Calculated properties

Ru (elemental ruthenium) in P6_3/mmc (under uniaxial strain perpendicular to (10-10), in-plane lattice parameters fixed) was studied in r²SCAN (remark: past the first instability in r2SCAN), where its minimum eigenvalue of the acoustic tensor at 15% tensile strain equals 41.2 GPa.
Within r²SCAN, CoSi2 in Fm-3m (fluorite-type structure, in shear on (111) along [-1-12], other stresses relaxed) (remark: past the first instability in r2SCAN) is found to have a minimum acoustic wave modulus ρv_min² (14% shear strain) of 23.3 GPa, a minimum acoustic wave modulus ρv_min² (24.5% shear strain) of 39.7 GPa and a minimum acoustic wave modulus ρv_min² (38.5% shear strain) of -8.1 GPa.
Within r²SCAN, PtAl2 (platinum dialuminide) in Fm-3m (cubic fluorite phase, [111] tensile loading, zero lateral and shear stresses) (remark: past the first instability in r2SCAN) is found to have a minimum eigenvalue of the acoustic tensor at 17.5% tensile strain of 1.5 GPa and a minimum eigenvalue of the acoustic tensor at 27.5% tensile strain of -9.5 GPa.
Ge (germanium) in Fd-3m (under uniaxial compression along [100], all other stress components relaxed) was studied in r²SCAN, where its stiffness of the softest long-wavelength acoustic mode at 14% compressive strain equals 12.2 GPa.
Within r²SCAN, TiN (titanium(III) nitride) in Fm-3m (under [110] uniaxial tensile stress) is found to have a minimum eigenvalue of the acoustic tensor at 10% tensile strain of 111.6 GPa and a minimum eigenvalue of the acoustic tensor at 12.5% tensile strain of 82.1 GPa.
Within r²SCAN, Al (aluminium) in Fm-3m (under [111] uniaxial tensile stress) (remark: past the first instability in r2SCAN) is found to have a minimum eigenvalue of the acoustic tensor at 17.5% tensile strain of 5.3 GPa and a minimum eigenvalue of the acoustic tensor at 20% tensile strain of 1.1 GPa.
Ir (iridium) in Fm-3m (under [110] uniaxial tensile stress) was studied in r²SCAN (remark: past the first instability in r2SCAN), where its minimum eigenvalue of the acoustic tensor at 8.8% tensile strain equals 31.6 GPa.
Within r²SCAN, MgO (magnesium monoxide) in Fm-3m ((111)[1-10] shear loading, all other σij = 0) (remark: past the first instability in r2SCAN) is found to have a minimum acoustic wave modulus ρv_min² (17.5% shear strain) of 36.0 GPa, a minimum acoustic wave modulus ρv_min² (21% shear strain) of 19.1 GPa and a minimum acoustic wave modulus ρv_min² (24.5% shear strain) of 3.0 GPa.
TaN (tantalum(III) nitride) in P-6m2 (structure type WC, [0001] tensile test at a constant 4 GPa confining pressure, otherwise relaxed, stress and strain zeroed after hydrostatic loading) was studied in r²SCAN, where its minimum eigenvalue of the acoustic tensor at 10% tensile strain equals 134.8 GPa and its minimum eigenvalue of the acoustic tensor at 15% tensile strain equals 75.4 GPa.
SiO2 (silicon(IV) oxide) in P3_121 (α-quartz structure, uniaxial tension along [10-11], all other stress components relaxed) was studied in r²SCAN (remark: the indices depend on the axes' setting, which may be turned 180° about c from the usual one), where its minimum eigenvalue of the acoustic tensor at 30% tensile strain equals 26.7 GPa.
TiSi2 (titanium disilicide) in Fddd (structure type C54, axis convention c > a > b, tensile axis [010], other σij = 0) was studied in r²SCAN, where its minimum eigenvalue of the acoustic tensor at 15% tensile strain equals 33.2 GPa.
Within r²SCAN, CeO2 in Fm-3m (fluorite-type structure, in shear on (001) along [110], other stresses relaxed) (remark: past the first instability in r2SCAN) is found to have a minimum acoustic wave modulus ρv_min² (24.5% shear strain) of 16.7 GPa and a minimum acoustic wave modulus ρv_min² (28% shear strain) of 5.6 GPa.
Within r²SCAN, Nb (columbium) in Im-3m ((123)[11-1] shear loading, all other σij = 0) (remark: the structure may change to another form before the highest stress) is found to have a minimum acoustic wave modulus ρv_min² (24.5% shear strain) of 4.0 GPa.
Within r²SCAN, C (carbon) in Fd-3m (under uniaxial compression along [110], all other stress components relaxed) is found to have a stiffness of the softest long-wavelength acoustic mode at 22% compressive strain of 228.9 GPa.
Within r²SCAN, SiC (carborundum) in F-43m ((111)[-1-12] shear loading, all other σij = 0) is found to have a minimum acoustic wave modulus ρv_min² (28% shear strain) of -0.9 GPa.
Within r²SCAN, Mo (molybdenum) in Im-3m (under uniaxial strain perpendicular to (100), in-plane lattice parameters fixed) (remark: past the first instability in r2SCAN) is found to have a minimum eigenvalue of the acoustic tensor at 12% tensile strain of 38.8 GPa and a minimum eigenvalue of the acoustic tensor at 21% tensile strain of -31.6 GPa.